Calculated properties

r2SCAN predicts that Ti8NiPd3 (P4/mmm) has an energy width ΔE of the hyperbolic window of 0.00 eV and an average imaginary part of the interband relative permittivity (800–2500 nm) of 39. r2SCAN predicts that Y3Mg3CuZnGa (P-6) has an energy width ΔE of the hyperbolic window of 0.00 eV and an average imaginary part of the interband relative permittivity (800–2500 nm) of 38. r2SCAN gives BaPt2Ga5 (Immm) an energy width ΔE of the hyperbolic window of 0.00 eV and an average imaginary part of the interband relative permittivity (800–2500 nm) of 34. r2SCAN predicts that Ba2CuZn6Ga (R-3m) has an energy width ΔE of the hyperbolic window of 0.00 eV and an average imaginary part of the interband relative permittivity (800–2500 nm) of 46. r2SCAN gives ScZr6Zn2 (C2/m) an energy width ΔE of the hyperbolic window of 0.00 eV and an average imaginary part of the interband relative permittivity (800–2500 nm) of 43. r2SCAN gives Ni5GaAl2 (Cmmm) an energy width ΔE of the hyperbolic window of 0.00 eV and an average imaginary part of the interband relative permittivity (800–2500 nm) of 44. r2SCAN gives SrIrSn5 (P4/mmm) an energy width ΔE of the hyperbolic window of 0.00 eV and an average imaginary part of the interband relative permittivity (800–2500 nm) of 46. r2SCAN predicts that BaCu2Ga3 (Cmcm) has an energy width ΔE of the hyperbolic window of 0.00 eV and an average imaginary part of the interband relative permittivity (800–2500 nm) of 31. r2SCAN predicts that LiHf2Al9 (P4/mmm) has an energy width ΔE of the hyperbolic window of 0.00 eV and an average imaginary part of the interband relative permittivity (800–2500 nm) of 40. r2SCAN predicts that Ni6AlGe (P4/mmm) has an energy width ΔE of the hyperbolic window of 0.00 eV and an average imaginary part of the interband relative permittivity (800–2500 nm) of 42. r2SCAN predicts that Hf2NbAu (P4/mmm) has an energy width ΔE of the hyperbolic window of 0.00 eV and an average imaginary part of the interband relative permittivity (800–2500 nm) of 36. r2SCAN predicts that AuSb2Se (C2/m) has an energy width ΔE of the hyperbolic window of 0.00 eV and an average imaginary part of the interband relative permittivity (800–2500 nm) of 60. r2SCAN gives Ti2VMo5 (I4/mmm) an energy width ΔE of the hyperbolic window of 0.00 eV and an average imaginary part of the interband relative permittivity (800–2500 nm) of 37. r2SCAN gives Ca3LaPd8 (R3m) an energy width ΔE of the hyperbolic window of 0.00 eV and an average imaginary part of the interband relative permittivity (800–2500 nm) of 34. r2SCAN predicts that La3Ag3Au2 (P-62m) has an energy width ΔE of the hyperbolic window of 0.00 eV and an average imaginary part of the interband relative permittivity (800–2500 nm) of 35. r2SCAN gives BaMg4Au2 (P42/mnm) an energy width ΔE of the hyperbolic window of 0.00 eV and an average imaginary part of the interband relative permittivity (800–2500 nm) of 45. r2SCAN gives SrAg2ZnGa (Imm2) an energy width ΔE of the hyperbolic window of 0.00 eV and an average imaginary part of the interband relative permittivity (800–2500 nm) of 36. r2SCAN+rVV10 predicts that SrLa2P (R3m) has an energy width ΔE of the hyperbolic window of 0.00 eV and an average imaginary part of the interband relative permittivity (800–2500 nm) of 26. r2SCAN predicts that Y3Pd2Zn (P-3m1) has an energy width ΔE of the hyperbolic window of 0.00 eV and an average imaginary part of the interband relative permittivity (800–2500 nm) of 24. r2SCAN+rVV10 predicts that BaCaPtAl (R3m) has an energy width ΔE of the hyperbolic window of 0.00 eV and an average imaginary part of the interband relative permittivity (800–2500 nm) of 30. r2SCAN predicts that Fe2AuAl (P4mm) has an energy width ΔE of the hyperbolic window of 0.00 eV and an average imaginary part of the interband relative permittivity (800–2500 nm) of 37. r2SCAN gives CaYAu4 (Amm2) an energy width ΔE of the hyperbolic window of 0.00 eV and an average imaginary part of the interband relative permittivity (800–2500 nm) of 27. r2SCAN predicts that La2Ni4InGe3 (P-4m2) has an energy width ΔE of the hyperbolic window of 0.00 eV and an average imaginary part of the interband relative permittivity (800–2500 nm) of 27. r2SCAN predicts that CaNiAs2 (P4/nmm) has an energy width ΔE of the hyperbolic window of 0.32 eV and an average imaginary part of the interband relative permittivity (800–2500 nm) of 28.